First-principles data

When PbZn4S5 (I-4m2, No. 119) is calculated with HSE, the calculated band-gap energy is 1.9 eV. We ran GGA-PBEsol on C15 ZrFe2 and found that its density of states within about 0.2 eV of the Fermi energy is 0.892 states/eV per atom, its spin polarization near the Fermi level is -19.23 % and its largest atomic spin magnetic moment is 1.710 μB. In the lab, it shows an ordered moment of 1.56 μB (MgCu2 type, for Fe). We ran SCAN0 on C12H11Cl3CoN6 (P-1, No. 2) and found that its largest atomic spin magnetic moment is 2.696 μB. When Zn3P2O8 (P-1, No. 2) (-2.25% uniaxial strain along [010], other dimensions held) is calculated with GGA-PBEsol, the CBM effective mass is 0.42 mₑ. When CaSn4Se5 (R-3m, No. 166) (+1.2% shear strain between [0001] and [11-20]) is calculated with HSE, the calculated min. direct gap is 0.220 eV, the strain-induced change in total energy is 0.233 meV per atom and the σ_shear is 0.548 GPa. We ran r²SCAN on MgPbSn2Te4 (Imma, No. 74) (Imma order with 46% unlike pairs) and found that its ΔEf is -0.5 eV per atom. When SrSnTi2O6 (R3, No. 146) (at 4 GPa) is calculated with M06-2X, the calculated band-gap energy is 5.8 eV. We ran PBEsol+DMFT on Zr2TiSe3Te3 (P3m1, No. 156) and found that its maximum PM-phase persistent d-shell moment is 0.071 μB, its largest instantaneous d-shell magnetic moment is 1.522 μB and its quasiparticle mass renormalization is 1.074. When Pd2SbTe3 (P-3m1, No. 164) is calculated with PET-OMat-S (machine-learned potential), the average volume per atom is 25 Å³/atom. We ran GGA-PBEsol on Zr3NbMg2C2 (P-6m2, No. 187) and found that its calculated band-gap energy is 0.0 eV. We ran WC on Bi2InGaC2O2 (P3m1) (remark: doubtful) and found that its CBM effective mass is 0.19 mₑ. We ran PBEsol+DMFT on SrCaMn8As4 (P2/m, No. 10) (remark: doubtful: the result may owe much to the strain of another method's geometry) and found that its maximum PM-phase persistent d-shell moment is 3.436 μB and its largest instantaneous d-shell magnetic moment is 3.604 μB.